Compound	Case	Method	Result
Pb(NH3)(H2O)5²⁺ (aq)	distorted pentagonal pyramidal, singlet	ωB97M-V/SMD//B3LYP-D4 with no outer waters	intrinsic atomic orbital charge on Pb 1.28 e; intrinsic atomic orbital charge on the ammonia ligand 0.23 e; mean intrinsic atomic orbital charge per water ligand 0.10 e; intrinsic atomic orbital charge on the most positive H 0.424 e
[Pb(HO2)(H2O)4]+ in aqueous media	roughly square pyramidal, singlet, ligand bound by 1 O, protonated at O; ligand, in any protonation state: peroxide	ωB97M-V/SMD//B3LYP-D4 with no outer waters	intrinsic atomic orbital charge on Pb 1.29 e; intrinsic atomic orbital charge on the HO2 ligand -0.68 e; mean intrinsic atomic orbital charge per water ligand 0.10 e; intrinsic atomic orbital charge on the most positive H 0.426 e
[PbCl2(H2O)]⁰(aq)	trigonal pyramidal, singlet	ωB97M-V/SMD//B3LYP-D4 with no outer waters	intrinsic atomic orbital charge on Pb 1.13 e; mean intrinsic atomic orbital charge per Cl ligand -0.63 e; intrinsic atomic orbital charge on the water ligand 0.13 e; intrinsic atomic orbital charge on the most positive H 0.430 e
[Pb(HPO4)(H2O)3]⁰(aq)	distorted pyramidal, with the ion at the apex, singlet, ligand bound by 1 phosphoryl O, protonated at phosphoryl O; ligand, in any protonation state: phosphate	ωB97M-V/SMD//B3LYP-D4 with no outer waters	intrinsic atomic orbital charge on Pb 1.36 e; intrinsic atomic orbital charge on the HPO4 ligand -1.51 e; mean intrinsic atomic orbital charge per water ligand 0.05 e; intrinsic atomic orbital charge on the most positive H 0.424 e
aqueous [PbF(H2O)3]⁺	distorted seesaw, singlet	ωB97M-V/SMD//B3LYP-D4 with no outer waters	intrinsic atomic orbital charge on Pb 1.39 e; intrinsic atomic orbital charge on the F ligand -0.74 e; mean intrinsic atomic orbital charge per water ligand 0.12 e; intrinsic atomic orbital charge on the most positive H 0.429 e